{"formula": "CdBe2S3", "sg": "Cmc21", "xc": "DFT-r2SCAN", "modulus of rigidity (G) [GPa]": 43, "Young's modulus E [GPa]": 110}
{"formula": "Cu₃O₁₂Ta₄", "sg": "C2/m", "xc": "r2SCAN+U", "modulus of rigidity (G) [GPa]": 31, "Young's modulus E [GPa]": 83}
{"formula": "BiInTe2", "sg": "R-3m", "xc": "r2SCAN+rVV10", "modulus of rigidity (G) [GPa]": 24, "Young's modulus E [GPa]": 60}
{"formula": "Li₄O₅W", "sg": "P-1", "xc": "DFT-r2SCAN", "modulus of rigidity (G) [GPa]": 61, "Young's modulus E [GPa]": 151}
{"formula": "AlCuN₄Si₂", "sg": "I-4", "xc": "DFT-r2SCAN", "modulus of rigidity (G) [GPa]": 135, "Young's modulus E [GPa]": 339}
{"formula": "As₄Cu₃FeRa₂", "sg": "P4₂/mcm", "xc": "DFT-r2SCAN", "modulus of rigidity (G) [GPa]": 31, "Young's modulus E [GPa]": 79}
{"formula": "GaAlAs2", "sg": "Pna21", "xc": "r2SCAN+rVV10", "modulus of rigidity (G) [GPa]": 45, "Young's modulus E [GPa]": 113}
{"formula": "Ca2V2O7", "sg": "P-1", "xc": "r2SCAN+rVV10", "modulus of rigidity (G) [GPa]": 43, "Young's modulus E [GPa]": 108}
{"formula": "chalcopyrite As₂BeGe", "xc": "r2SCAN+rVV10", "modulus of rigidity (G) [GPa]": 59, "Young's modulus E [GPa]": 141}
{"formula": "Ti3Fe2Hg2", "sg": "I4/mmm", "xc": "DFT-r2SCAN", "modulus of rigidity (G) [GPa]": 36, "Young's modulus E [GPa]": 98}
{"formula": "nickel(II) metavanadate", "sg": "C2/m", "xc": "r2SCAN+U", "modulus of rigidity (G) [GPa]": 27, "Young's modulus E [GPa]": 64}
{"formula": "ordered ZrCuGe₀.₅Si₀.₅", "sg": "Cmcm", "xc": "DFT-r2SCAN", "modulus of rigidity (G) [GPa]": 93, "Young's modulus E [GPa]": 229}
{"formula": "Ni₁₃Pt₃Sc₆Si₇", "sg": "R3m", "xc": "DFT-r2SCAN", "modulus of rigidity (G) [GPa]": 87, "Young's modulus E [GPa]": 225}
{"formula": "Ta4Re", "sg": "I4/m", "xc": "DFT-r2SCAN", "modulus of rigidity (G) [GPa]": 90, "Young's modulus E [GPa]": 239}
{"formula": "Sc2ZrRu2Ag2", "sg": "I4/mmm", "xc": "DFT-r2SCAN", "modulus of rigidity (G) [GPa]": 61, "Young's modulus E [GPa]": 159}
{"formula": "BO₄V", "sg": "I-4", "xc": "r2SCAN+U", "modulus of rigidity (G) [GPa]": 25, "Young's modulus E [GPa]": 54}
{"formula": "iron palladium", "sg": "C2/m", "xc": "DFT-r2SCAN", "modulus of rigidity (G) [GPa]": 60, "Young's modulus E [GPa]": 162}
{"formula": "PbCu6MnW8O32", "sg": "C2", "xc": "r2SCAN+U", "modulus of rigidity (G) [GPa]": 35.8, "Young's modulus E [GPa]": 98.8}
{"formula": "BaAl2C2", "sg": "P-3m1", "xc": "DFT-r2SCAN", "modulus of rigidity (G) [GPa]": 90, "Young's modulus E [GPa]": 213}
{"formula": "Ge₂O₇Rb₂Si", "sg": "Cc", "xc": "r2SCAN+rVV10", "modulus of rigidity (G) [GPa]": 27, "Young's modulus E [GPa]": 70}
{"formula": "HfOZr₃", "sg": "Pm-3m", "xc": "r2SCAN+rVV10", "modulus of rigidity (G) [GPa]": 75, "Young's modulus E [GPa]": 191}
{"formula": "yttrium metaborate", "sg": "P1", "xc": "DFT-r2SCAN", "modulus of rigidity (G) [GPa]": 29, "Young's modulus E [GPa]": 74}
{"formula": "AlGeTe", "sg": "R-3m", "xc": "r2SCAN+rVV10", "modulus of rigidity (G) [GPa]": 21, "Young's modulus E [GPa]": 51}
{"formula": "Ba₇N₃₂Si₂₁", "sg": "Pm", "xc": "DFT-r2SCAN", "modulus of rigidity (G) [GPa]": 109, "Young's modulus E [GPa]": 270}